Calculated properties

When Cl bound to the Si vacancy in ZrSi$_2$ (zirconium disilicide) (space group Cmcm) (energetically preferred Si site, 10 Si and 4 Zr in the coordination shell of Cl) is calculated with r²SCAN, the shortest chlorine-silicon distance is 2.82 Å, the shortest chlorine-zirconium distance is 2.82 Å and the off-center displacement of Cl from the vacancy at the nearest ideal Si site is 0.03 Å.